Simulation summary

[r2SCAN+rVV10] LiAlSiTe4 in Pm, (101) surface (remark: may be polar): surface formation energy = 0.41 J m⁻²
[r2SCAN+rVV10] KSbS2 in C2/c, (31-2) surface: surface formation energy = 0.29 J m⁻²
[r2SCAN+rVV10] hexagonal ZIS in P-3m1, (0001) face: surface formation energy = 0.13 J m⁻²
[r2SCAN] SrCaMn2Bi2H2 in P3m1, (01-13) surface (remark: may be polar): surface formation energy = 0.59 J m⁻²
[r2SCAN+rVV10] Br16Cd3Zn5 in C2, (101) face (remark: perhaps lowered by a distortion): surface formation energy = 0.30 J m⁻²
[r2SCAN] Mg3N4W in Pmn21, (010) face: surface formation energy = 1.23 J m⁻²
[r2SCAN+rVV10] InGa in P4/mmm, (201) surface (remark: perhaps lowered by a distortion): surface formation energy = 0.55 J m⁻²
[r2SCAN] Pb3Bi2Te6 in C2/m, (20-1) surface: surface formation energy = 0.22 J m⁻²
[r2SCAN+rVV10] BaLaO6Sn2 in R32, (10-11) face (remark: perhaps lowered by a distortion): surface formation energy = 0.28 J m⁻²
[r2SCAN+rVV10] zirconium selenite in R-3, (0001) face: surface formation energy = 0.12 J m⁻²
[r2SCAN] As3Sc5Te2 in R-3m, (01-15) face: surface formation energy = 0.94 J m⁻²
[r2SCAN+rVV10] scandium tribromide in R-3c, (01-12) face: surface formation energy = 0.38 J m⁻²
[r2SCAN+rVV10] Al3AuCs4Fe3H18 in P2/m, (010) face, spin polarization neglected: surface formation energy = 0.17 J m⁻²
[r2SCAN] Al2Cs4O6 in C2/m, (001) face: surface formation energy = 0.17 J m⁻²
[r2SCAN] MgAl2Si2 in P-3m1, (01-12) surface: surface formation energy = 0.78 J m⁻²
[r2SCAN] OTi3 in R-3c, (01-12) face: surface formation energy = 2.24 J m⁻²